compound, space group, case, method, remark, result
Hf6PtSn, Pm-3, "neutral Hf-on-Pt antisite, 32-atom cell", optB88-vdW, -, electronic DOS in a window of about ±0.4 eV centered on the Fermi energy 1.119 states/eV per atom
Ca7Pd2Au2, #44, -, HSE06, doubtful: it includes the strain energy of another functional's geometry, formation energy per atom -0.61 eV per atom
Mg6SSe5, #12, "(010) surface, film thickness 17.2 Å", MACE-MPA-0 (machine-learned potential), -, surface formation energy 0.55 J m-2
MgCd2SSe2, #156, -, PBEsol, -, calculated bandgap energy 0.17 eV
Ca2In2Bi3, C2/m, "(110) surface, 8.7 Å film", optB88-vdW, doubtful: it includes the strain energy of another functional's geometry, surface formation energy 0.51 J m-2
BiSbTe3, #12, "P on the Te site (PTe) (next to 4 Te), x_P = 16.7%", HSE06, -, electronic DOS in a window of about ±0.4 eV centered on the Fermi energy 0.333 states/eV per atom
Sr2SnO4, #64, "Hf on the Sn site (HfSn), 1/4 substitution", PBEsol, -, substitutional energy -5.38 eV
CoNbGe2, #129, "(100) surface, film thickness 7.4 Å", r2SCAN, -, electronic DOS in a window of about ±0.2 eV centered on the Fermi energy 0.568 states/eV per atom
HfTaC2, #166, "Nb on the Ta site (NbTa), 1/7 substitution", PET-OMat-S (machine-learned potential), -, substitutional energy 0.31 eV
Ta3W2C5, Immm, -, MACE-MPA-0 (machine-learned potential), without LO-TO splitting, highest-frequency Γ mode without LO–TO splitting 603 cm^-1
AlHfNbO6, #102, "(100) surface, film thickness 4.7 Å", PBEsol, -, E_vac − E_CBM 4.28 eV
In7GaP5As3, #156, -, HSE06, -, calculated maximum gap around the Fermi energy 0.867 eV; calculated electronic gap between occupied and empty levels 0.867 eV
Heusler TaNi2Al, -, "(110) surface, film thickness 12.6 Å", PBEsol, -, work function Φ 4.49 eV
HfPd5Zn, #123, "neutral Pd self-interstitial (Pd_i), 28-atom supercell", r2SCAN, -, maximum host-atom displacement 0.110 Å
HgPb2Br4, C2/m, "(001) surface, 21.7 Å film", PBEsol, -, E_vac − E_CBM 4.66 eV
D022 VAl3, -, "W on the Al site (W_Al) (site 2 of 2), x_W = 6.67%", PBEsol, -, electronic DOS in a window of about ±0.4 eV centered on the Fermi energy 0.539 states/eV per atom